Simulation summary

We ran r2SCAN molecular dynamics on one impact of a neutral 25 eV Ar atom on aminated monoclinic HfO2(001), with 3.8 bridging NH2 and 3.8 bridging OH per nm² (incident along the normal, aimed at a point 0.1 Å from the highest Hf atom, on a line that passes 1.90 Å from H 1.2 Å above the top and 1.82 Å from N 0.4 Å above the top, slab at 0 K, depths below the host's highest atom, negative above it) (remark: one trajectory, not a mean) and found that its potential energy change ΔV at 37.6 fs along the trajectory is 8.53 eV, its potential energy change ΔV at 46.6 fs along the trajectory is 3.98 eV, its potential energy change ΔV at 55.6 fs along the trajectory is 5.37 eV, its potential energy change ΔV at 64.6 fs along the trajectory is 6.70 eV, its potential energy change ΔV at 73.6 fs along the trajectory is 7.76 eV and its potential energy change ΔV at 82 fs along the trajectory is 8.05 eV.